DFT results

## a-SiO2 (4.1 OH/nm²), reaction SiMe3(NHSiMe3) → hmds* + H* (by N-H scission, opening one of the surface's Si-O bonds; SiMe3(NHSiMe3) = hexamethyldisilazane), 1.45 nm² supercell, gas pressure 10 Pa
transition-state theory on ωB97M-V//r2SCAN+rVV10 results
remark: r2SCAN+rVV10 missed its lab check on sticking probabilities; one patch of a glass that a learned potential made; the adsorbed and transition states count from slightly different forms of the surface; the product can fall back, so it assumes a further step that takes 1 s; the slab has a lower form; with estimated vibrations
log10 of the net rate per site in s⁻¹ at 150 °C, for this reaction in the absence of competing ones: -9.9
log10 of the net rate per site in s⁻¹ at 250 °C, for this reaction in the absence of competing ones: -11.2
log10 of the net rate per site in s⁻¹ at 350 °C, for this reaction in the absence of competing ones: -12.0
log10 of the net rate per site in s⁻¹ at 450 °C, for this reaction in the absence of competing ones: -12.6